First-principles data

| compound | system | theory | remark | work function change upon adsorption, ΔΦ [eV] | highest harmonic wavenumber of the adsorbate [cm-1] |
|---|---|---|---|---|---|
| AlH<sub>3</sub>(N(CH<sub>3</sub>)<sub>3</sub>) adsorption complex on Al/Co-terminated CoAl(110) with 3.3 CH<sub>2</sub>CHCH<sub>2</sub>/nm² pre-adsorbed | supercell area of 0.91 nm² | rev-vdW-DF2 | - | -1.53 | 3067 |
| adsorbed CCHCHCC on IrAl(110) (mixed Al/Ir termination, Al precoverage 15.6 nm⁻²) | supercell area of 1.02 nm² | rev-vdW-DF2 | the surface itself rearranges | -0.31 | 3041 |